Simulation summary

Formula, Space group, Theory, Remark, Net moment [μB per atom]
gamma-brass Cd8Au5, -, r²SCAN, -, 0.0
Ru3ErC, Pm-3m, r²SCAN, 4f moments left out, 0.0
Li5KSe3, Imm2, r2SCAN+rVV10, -, 0.0
WLi2O4, P-1, r²SCAN, -, 0.0
Mg2GaTe2I3, P3m1, r2SCAN+rVV10, -, 0.0
NiScC, P42/mmc, r2SCAN+rVV10, -, 0.0
ZnCdOF2, Cc, rev-vdW-DF2, -, 0.0
Ca2NaSiN3, C2/m, r²SCAN, -, 0.0
V2Pt3S8, Pbam, r²SCAN, -, 0.0
Sr2H3Br, P-3m1, r²SCAN, -, 0.0
TlSbS2, R3, r2SCAN+rVV10, -, 0.0
Tl2CuIn3S6, R3m, r²SCAN, -, 0.0